Calculated properties

an O vacancy with added 2 H near the interface of amorphous Al2O3 on amorphous InGa3Zn2O8, 2.6 Å into the amorphous InGa3Zn2O8 from interface 1 by HSE06 (remark: one site in one model; the passivant doesn't stay bonded at the defect; its depth differs with its charge; this method missed its lab check) => isotropic Zn-67 hyperfine coupling of the atom with the most spin (charge state +3) 305.9 MHz
one Rh atom on free-standing pristine monolayer h-BN, at 6% biaxial tension, at the transition state for passing through by r²SCAN+rVV10 => distance from the sheet's mid-plane 0.21 Å, Bader charge of Rh 0.03 e, Hirshfeld moment of Rh 0.71 μB, net spin moment 1 μB, shortest Rh-B distance 1.87 Å, shortest Rh-N distance 1.94 Å
(La,Si):Hf0.5Zr0.5O2, tetragonal P42/nmc, 12.5% La plus 6.25% Si cation-site substitution with compensating vacancies on 3.12% of O sites, zero stress, one Hf13Zr13La4Si2O62 special quasirandom structure (SQS) by r²SCAN+rVV10 (remark: the tetragonal cell is distorted, and is tetragonal only on average) => effective coordination number of La 7.6, mean bond length of La 2.433 Å, effective coordination number of Hf 6.8, mean bond length of Hf 2.149 Å, effective coordination number of Zr 6.5, mean bond length of Zr 2.143 Å
TiN (space group Fm-3m), Ar trapped at a vacancy of N by r²SCAN+rVV10 on rescaled r²SCAN geometries (remark: not checked against measurements; the small cell strains the interstitial, raising its energy) => log10 of the vacancies per host atom needed to trap half of the Ar (100 °C) -90.1, log10 of the vacancies per host atom needed to trap half of the Ar (400 °C) -49.5, log10 of the vacancies per host atom needed to trap half of the Ar (800 °C) -30.7
the reaction HCOOH* → CHOH* + O* on Rh(111) precovered with 6.0 CO per nm², 1.01 nm² cell by r²SCAN+rVV10//rev-vdW-DF2 (remark: the same calculation in rev-vdW-DF2 missed its lab check on clean surfaces' barriers; the slab's lower magnetic state isn't used) => activation barrier from the adsorbed reactant 1.35 eV, reverse activation barrier from the separately adsorbed products 0.85 eV, energy of the transition state relative to the gas-phase reactant 0.13 eV
2H-AlN, germanium-on-nitrogen substitution, energetically preferred configuration in each charge state by DD-r²SCAN (remark: not checked against measurements) => lowest principal value of the elastic dipole (positive if it expands the crystal) (charge +1, Fermi level at the valence band top) 18.4 eV, middle principal value of the elastic dipole (positive if it expands the crystal) (charge +1, Fermi level at the valence band top) 24.1 eV, highest principal value of the elastic dipole (positive if it expands the crystal) (charge +1, Fermi level at the valence band top) 26.9 eV
a single Rh adatom on two layers of pseudomorphic Rh on Ru(0001) by transition-state theory on PBEsol (remark: not checked against measurements; functionals disagree on its spin; the added element's arrangement is assumed) => rate per path of hopping in the easiest direction (25 °C) 2.3e+07 s⁻¹, rate per path of hopping in the easiest direction (100 °C) 2.5e+08 s⁻¹, rate per path of hopping in the easiest direction (250 °C) 3.6e+09 s⁻¹, rate per path of hopping in the easiest direction (400 °C) 1.6e+10 s⁻¹
α-quartz SiO2 (space group P3_221, #154), boron-on-silicon substitution next to an arsenic-on-silicon substitution, charge -1, spin 1/2, about C1 symmetry, nucleus: O with 1 B at 1.49 Å and 1 As at 1.77 Å, 1.77 Å from the atom with the most spin by DD-PBE0 on HSE06 geometries (remark: this charge is never the stable one) => isotropic ¹⁷O hyperfine coupling a -75.2 MHz, axial ¹⁷O hyperfine coupling b (A∥ = a + 2b) -52.6 MHz, quadrupole coupling eQVzz/h of ¹⁷O -7.91 MHz, net spin on the atom (in its Voronoi cell) 0.281 electrons